First-principles data

| crystal | system | functional | remark | result |
|---|---|---|---|---|
| reaction MoH2Cp2* → MoH2(cyclo[CCHCHCHCH])(Cp)* + H* on Mo(321) precovered with 10.8 NH per nm² | supercell area of 1.67 nm² | harmonic transition-state theory on r²SCAN+rVV10//rev-vdW-DF2 | the same calculation in rev-vdW-DF2 missed its lab check on clean surfaces' barriers; may be too fast, as any rise to the separated fragments isn't counted | log10 of the reaction probability per collision from the gas (300 °C, if the layer doesn't block it) -3.7 |
| the reaction H2* → 2 H* on Ru(10-15) precovered with 2.4 Me-amd per nm² | 1.69 nm² cell, Me-amd: N,N'-dimethylacetamidinate | harmonic transition-state theory on optB88-vdW//rev-vdW-DF2 | the same calculation in rev-vdW-DF2 missed its lab check on clean surfaces' barriers; any barrier to entering the layer is left out | log10 of the reaction probability per collision from the gas (300 °C, if the layer doesn't block it) -1.8 |
| Al(CH₃)₃* → Al(CH₃)₂* + CH₃* on Rh(211) precovered with 5.6 Cl atoms/nm² | supercell area of 1.07 nm² | harmonic transition-state theory on RPBE//rev-vdW-DF2 | the saddle has no imaginary mode on a rigid slab; the layer rearranges into a higher form than its reference, and a lower one may exist; may be too fast, as any rise to the separated fragments isn't counted | log10 of the reaction probability per collision from the gas (300 °C, if the layer doesn't block it) -11.0 |
| cleavage of SiH₂I₂* into SiH₂I* and I* on CoSi(100) with Co/Si termination and 5.1 preadsorbed I per nm² | supercell area of 1.17 nm² | harmonic transition-state theory on r²SCAN+rVV10//rev-vdW-DF2 | the same calculation in rev-vdW-DF2 missed its lab check on clean surfaces' barriers; the layer rearranges into a higher form than its reference, and a lower one may exist; the search may have missed a lower arrangement of the layer; any barrier to entering the layer is left out; only an estimate, as no saddle converged; the slab's lower magnetic state isn't used | log10 of the reaction probability per collision from the gas (300 °C, if the layer doesn't block it) -13.0 |
| the reaction Ni(CO)4* → Ni(CO)3* + CO* on Ni-terminated δ-Ni2Si(100) (axes b < a < c) precovered with 2.9 N(CH3)2 per nm² | 1.05 nm² cell | harmonic transition-state theory on r²SCAN+rVV10//rev-vdW-DF2 | the same calculation in rev-vdW-DF2 missed its lab check on clean surfaces' barriers; may include the slab's own magnetism; the layer rearranges into a higher form than its reference, and a lower one may exist; the saddle is mainly another motion than the bond's breaking; may be too fast, as any rise to the separated fragments isn't counted | log10 of the reaction probability per collision from the gas (300 °C, if the layer doesn't block it) 0.0 |
| cleavage of SiCl₄* into SiCl₃* + Cl* on a tetragonal WSi₂(112) slab terminated by Si and pre-covered by 9.6 CO per nm² | supercell area of 1.24 nm² | harmonic transition-state theory on rev-vdW-DF2 | this method missed its lab check on clean surfaces' barriers; the layer has a lower arrangement that the search missed; the barrier may be too high, as the path starts above the reactants' lowest state; the surface itself rearranges; counts from the reactant's rearranged layer; the top may be too high, as its layer is in a higher form than the reactant's; the search may have missed a lower arrangement of the layer; may include a further rebuilding of the surface; the layer is metastable; the barrier may be too low, as DFT didn't follow the whole path; may be too fast, as any rise to the separated fragments isn't counted | log10 of the reaction probability per collision from the gas (300 °C, if the layer doesn't block it) -14.2 |
| dissociation of adsorbed MoI₄ into adsorbed MoI₃ and I on Cl-covered, Si-terminated tetragonal MoSi₂(112) (8.1 Cl nm⁻²) | supercell area of 1.24 nm² | harmonic transition-state theory on r²SCAN+rVV10//rev-vdW-DF2 | the same calculation in rev-vdW-DF2 missed its lab check on clean surfaces' barriers; the layer has a lower arrangement that the search missed; the surface itself rearranges; the layer rearranges into a higher form than its reference, and a lower one may exist; may include a further rebuilding of the surface; no saddle, and the path may rise further; may be too fast, as any rise to the separated fragments isn't counted | log10 of the reaction probability per collision from the gas (300 °C, if the layer doesn't block it) -16.9 |
| cleavage of SiH₃N(CH₃)₂* into SiH₂N(CH₃)₂* + H* on a CoSi₂(111) slab terminated by Si and pre-covered by 1.8 PF₃ per nm² | supercell area of 1.12 nm² | harmonic transition-state theory on r²SCAN+rVV10//rev-vdW-DF2 | the same calculation in rev-vdW-DF2 missed its lab check on clean surfaces' barriers; any barrier to entering the layer is left out; may be too fast, as any rise to the separated fragments isn't counted | log10 of the reaction probability per collision from the gas (300 °C, if the layer doesn't block it) -0.9 |
| Ir(CH₂CHCH₂)(CO)₃* → Ir(CH₂CHCH)(CO)₃* + H* on Ir(211) precovered with 7.7 CO/nm² | supercell area of 1.82 nm² | harmonic transition-state theory on r²SCAN+rVV10//rev-vdW-DF2 | the same calculation in rev-vdW-DF2 missed its lab check on clean surfaces' barriers; only an estimate, as no saddle converged; may be too fast, as any rise to the separated fragments isn't counted | log10 of the reaction probability per collision from the gas (300 °C, if the layer doesn't block it) 0.0 |
| the reaction Ni(Me-amd)2* → Ni(CH3NC(CH3)NCH2)(Me-amd)* + H* on Al/Ni-terminated NiAl(110) precovered with 2.4 Me-amd per nm² | 1.64 nm² cell, Me-amd: N,N'-dimethylacetamidinate | harmonic transition-state theory on RPBE//rev-vdW-DF2 | any barrier to entering the layer is left out; may be too fast, as any rise to the separated fragments isn't counted | log10 of the reaction probability per collision from the gas (300 °C, if the layer doesn't block it) -52.8 |
| the reaction Nb(CH3)3Cl2* → Nb(CH3)2Cl2* + CH3* on Si-terminated NbSi2(10-12) precovered with 13.7 Si per nm² | 1.53 nm² cell | harmonic transition-state theory on RPBE//rev-vdW-DF2 | the layer has a lower arrangement that the search missed; the barrier may be too high, as the path starts above the reactants' lowest state; may be too fast, as any rise to the separated fragments isn't counted | log10 of the reaction probability per collision from the gas (300 °C) -19.0 |